Computed values

## Pd4As in P-421c, #114
PBEsol results
theoretical band gap: 0.0 eV

## VSe in Pnma
PBEsol+DMFT results
theoretical band gap: 0.0 eV

## Ga4SnSb2S in Fmm2, #42
PBE0 results
theoretical band gap: 0.6 eV

## Ta5Pt3 in Cmmm
HSE06 results
theoretical band gap: 0.0 eV

## ZrNi2Sn in P63/mmc, (10-10) surface, 3.7 Å film
r²SCAN+rVV10 results
theoretical band gap: 0.0 eV
experiment: bulk ZrNi2Sn (Heusler, Fm-3m): band gap 0 eV (a metal, no gap)

## Rb2Sb2Al2O7 in P-3m1, #164, (10-11) facet, 12.7-Å-thick slab
HSE06 results
theoretical band gap: 3.2 eV

## Li4BaAs2 in R-3m, #166
HSE06 results
theoretical band gap: 1.2 eV

## Ti2Pt2In in P4/mbm, #127
HSE06 results
theoretical band gap: 0.0 eV

## Cs2K3CuBi2 in R3m, #160
LDA results
theoretical band gap: 0.3 eV

## Sc2TlInSe4 in P2/m, #10
HSE06 results
theoretical band gap: 0.7 eV

## Mg3Se2Te in Cm, #8
PBEsol results
theoretical band gap: 1.5 eV

## Hf4Zr8Ag3Au in I4/mmm, #139
r2SCAN results
theoretical band gap: 0.0 eV